First-principles data

Li2Cu2TeO6 (space group C2/m) / r2SCAN / calculated min. direct gap 1.67 eV / calculated band gap including spin-orbit coupling 1.60 eV